We ran r²SCAN on monoclinic La₃CoSi₃ (space group C2/m) and found that its states at the Fermi level per eV per atom of its element (La 5d) is 0.64, its states at the Fermi level per eV per atom of its element (La 4f) is 0.063, its states at the Fermi level per eV per atom of its element (Co 3d) is 0.59 and its states at the Fermi level per eV per atom of its element (Si 3p) is 0.22.
When Rh2Pd3Pt2 (space group P-1) is calculated with r²SCAN, the states at the Fermi level per eV per atom of its element (Rh 4d) is 1.44, the states at the Fermi level per eV per atom of its element (Pd 4d) is 0.84 and the states at the Fermi level per eV per atom of its element (Pt 5d) is 1.04.
We ran r²SCAN on orthorhombic La₂Ni₂ZnGa₃ (space group Cmmm) and found that its states at the Fermi level per eV per atom of its element (La 5d) is 0.90, its states at the Fermi level per eV per atom of its element (La 4f) is 0.090, its states at the Fermi level per eV per atom of its element (Ni 3d) is 0.53, its states at the Fermi level per eV per atom of its element (Zn 3d) is 0.010, its states at the Fermi level per eV per atom of its element (Ga 4s) is 0.016 and its states at the Fermi level per eV per atom of its element (Ga 4p) is 0.60.
When monoclinic La₈IrSn₂ (space group C2/m) is calculated with r²SCAN, the states at the Fermi level per eV per atom of its element (La 5d) is 1.06, the states at the Fermi level per eV per atom of its element (La 4f) is 0.11, the states at the Fermi level per eV per atom of its element (Ir 5d) is 0.38, the states at the Fermi level per eV per atom of its element (Sn 5s) is 0.021 and the states at the Fermi level per eV per atom of its element (Sn 5p) is 0.18.
When cubic YZrMo₄ (space group F4̄3m) is calculated with r²SCAN, the states at the Fermi level per eV per atom of its element (Y 4d) is 0.48, the states at the Fermi level per eV per atom of its element (Zr 4d) is 0.86 and the states at the Fermi level per eV per atom of its element (Mo 4d) is 0.60.
We ran r²SCAN on hexagonal CaLaIn (space group P6₃/mmc) and found that its states at the Fermi level per eV per atom of its element (Ca 3d) is 0.074, its states at the Fermi level per eV per atom of its element (La 5d) is 0.18, its states at the Fermi level per eV per atom of its element (La 4f) is 0.030, its states at the Fermi level per eV per atom of its element (In 5s) is 0.004 and its states at the Fermi level per eV per atom of its element (In 5p) is 0.13.
When orthorhombic YPt₂Cu₃ (space group Imm2) is calculated with r²SCAN, the states at the Fermi level per eV per atom of its element (Y 4d) is 0.24, the states at the Fermi level per eV per atom of its element (Pt 5d) is 0.12 and the states at the Fermi level per eV per atom of its element (Cu 3d) is 0.059.
We ran r²SCAN on orthorhombic Pd₃Ag₂Sn (space group Cmmm) and found that its states at the Fermi level per eV per atom of its element (Pd 4d) is 0.17, its states at the Fermi level per eV per atom of its element (Ag 4d) is 0.050, its states at the Fermi level per eV per atom of its element (Sn 5s) is 0.10 and its states at the Fermi level per eV per atom of its element (Sn 5p) is 0.37.